Computed values

formula, case, theory, remark, interatomic distance between bonded O and Ir atoms [Å], bond length between surface O and adsorbate C [Å], bond length between surface O and adsorbate Ir [Å]
Ir(111) with a quarter monolayer of O adsorbed at fcc hollows in a (2×2) pattern, "surface O atom (bonded to Ir, and to C and Ir of the adsorbate; 0.8 Å above the adsorbate-free surface's top heavy atom) beside intact adsorbed (1,3-cyclohexadiene)(methylcyclopentadienyl)iridium, coverage 0.98 per nm²", r²SCAN+rVV10, "partly dissociated, with a bond stretched by over 18%; a bond of the surface opens", 2.07, 1.45, 2.12